DFT results

Mg2 cluster adsorbed on graphene, unreacted with the surface; r²SCAN+rVV10 (remark: this method missed its lab check); energy of the heaped or upright form less the flat-lying form 0.04 eV